Compound  Symmetry  Functional  Remark  Result
FeVO₄ (ferric vanadate)  P1̄  r2SCANh  -  largest atom-resolved magnetic moment 3.85 μB; net magnetization 0.00 T; energy gain of the FM state over the most stable alternative spin configuration -15 meV per magnetic atom
Rb3GdSc2O6  C2/m  r2SCAN  the magnetic order is undecided  largest atom-resolved magnetic moment 6.85 μB; net magnetization 0.43 T; energy gain of the FM state over the most stable alternative spin configuration 0.0 meV per magnetic atom
TcCrAcNaO₆  Cm  HSE06  -  largest atom-resolved magnetic moment 2.33 μB; net magnetization 0.10 T; energy gain of the FM state over the most stable alternative spin configuration -141 meV per magnetic atom
RhAcAsO  P4/nmm  PBEsol  the magnetic order is undecided  largest atom-resolved magnetic moment 0.15 μB; net magnetization 0.03 T; spin polarization ratio at the Fermi energy (absolute value) 15 %; energy gain of the FM state over the most stable alternative spin configuration 0.0 meV per magnetic atom
NpLuS₂  R3̄m  r2SCAN  -  largest atom-resolved magnetic moment 3.83 μB; net magnetization 0.63 T; spin polarization ratio at the Fermi energy (absolute value) 30 %; energy gain of the FM state over the most stable alternative spin configuration 13 meV per magnetic atom
Ba₄Y₂Cu₆O₁₃ (YBCO6.5)  Pmmm  r2SCAN  -  largest atom-resolved magnetic moment 0.47 μB; net magnetization 0.00 T; spin polarization ratio at the Fermi energy (absolute value) 0.00 %; energy gain of the FM state over the most stable alternative spin configuration -40 meV per magnetic atom
LiCaMg₄Cr₄Si₅O₂₄As  I4̄c2  r2SCAN+U  -  largest atom-resolved magnetic moment 2.42 μB; net magnetization 0.00 T; energy gain of the FM state over the most stable alternative spin configuration -1.2 meV per magnetic atom
Hf2VSi2  P4/mbm  r2SCAN  -  largest atom-resolved magnetic moment 1.03 μB; net magnetization 0.00 T; spin polarization ratio at the Fermi energy (absolute value) 0.00 %; energy gain of the FM state over the most stable alternative spin configuration -30 meV per magnetic atom
W₇TaMnCa₇O₃₂  P1  r2SCAN+U+rVV10  the magnetic order is undecided  largest atom-resolved magnetic moment 3.43 μB
Ga₆ScY₁₆GdO₃₆  Cm  r2SCAN  the magnetic order is undecided  largest atom-resolved magnetic moment 6.85 μB; net magnetization 0.10 T; energy gain of the FM state over the most stable alternative spin configuration 0.0 meV per magnetic atom
Ni₃W₂Si  R3̄m  r2SCAN  -  largest atom-resolved magnetic moment 0.40 μB; net magnetization 0.21 T; spin polarization ratio at the Fermi energy (absolute value) 6 %; energy gain of the FM state over the most stable alternative spin configuration 5 meV per magnetic atom
Mn₃N  P6₃22  r2SCAN  -  largest atom-resolved magnetic moment 3.14 μB; net magnetization 0.00 T; spin polarization ratio at the Fermi energy (absolute value) 0.00 %; energy gain of the FM state over the most stable alternative spin configuration -102 meV per magnetic atom
Ni₁₃Zn₁₄Li₃Si₂O₃₂  C2/m  r2SCAN+U  -  largest atom-resolved magnetic moment 1.68 μB; net magnetization 0.00 T; energy gain of the FM state over the most stable alternative spin configuration -5 meV per magnetic atom
Sr2Ru3O12  I41/a  r2SCAN  the magnetic order is undecided  largest atom-resolved magnetic moment 0.60 μB; net magnetization 0.17 T; spin polarization ratio at the Fermi energy (absolute value) 100 %; energy gain of the FM state over the most stable alternative spin configuration 1 meV per magnetic atom
Ba₄Mn₄SiO₂₈P₇  P1  r2SCAN+U  the magnetic order is undecided  largest atom-resolved magnetic moment 4.18 μB; net magnetization 0.18 T; energy gain of the FM state over the most stable alternative spin configuration -2 meV per magnetic atom
Ga₂FeMn  P4/mmm  r2SCAN  -  largest atom-resolved magnetic moment 3.35 μB; net magnetization 0.00 T; spin polarization ratio at the Fermi energy (absolute value) 0.00 %; energy gain of the FM state over the most stable alternative spin configuration -88 meV per magnetic atom
TaScMn₂O₆  P1  r2SCAN+U  -  largest atom-resolved magnetic moment 4.16 μB; net magnetization 0.00 T; energy gain of the FM state over the most stable alternative spin configuration -12 meV per magnetic atom
Tc₅Ca₄O₂₀  I4₁/a  r2SCAN  the magnetic order is undecided  largest atom-resolved magnetic moment 0.30 μB; net magnetization 0.08 T; spin polarization ratio at the Fermi energy (absolute value) 100 %; energy gain of the FM state over the most stable alternative spin configuration -1 meV per magnetic atom
IrSrO₃  P6₃22  r2SCAN  the magnetic order is undecided  largest atom-resolved magnetic moment 0.27 μB; net magnetization 0.00 T; spin polarization ratio at the Fermi energy (absolute value) 0.00 %; energy gain of the FM state over the most stable alternative spin configuration -2 meV per magnetic atom
V₆KSi₈O₂₄  C2/m  r2SCAN  the magnetic order is undecided  largest atom-resolved magnetic moment 2.04 μB; net magnetization 0.08 T; spin polarization ratio at the Fermi energy (absolute value) 43 %; energy gain of the FM state over the most stable alternative spin configuration -75.2 meV per magnetic atom
Ni2SnBr6  P-31c  r2SCAN+rVV10  -  largest atom-resolved magnetic moment 1.54 μB; net magnetization 0.00 T; energy gain of the FM state over the most stable alternative spin configuration -7 meV per magnetic atom
GdGe₃₉SbTe₈Se₃₁  P1  r2SCAN  the magnetic order is undecided  largest atom-resolved magnetic moment 7.00 μB; net magnetization 0.04 T; energy gain of the FM state over the most stable alternative spin configuration 0.0 meV per magnetic atom
Ba7Cu4Ir4SbO24  P1  r2SCAN+U  the magnetic order is undecided  largest atom-resolved magnetic moment 1.07 μB; net magnetization 0.00 T; energy gain of the FM state over the most stable alternative spin configuration -12 meV per magnetic atom
FeNi₂O₄  Fd3̄m  r2SCAN  -  largest atom-resolved magnetic moment 3.55 μB; net magnetization 0.34 T; spin polarization ratio at the Fermi energy (absolute value) 100 %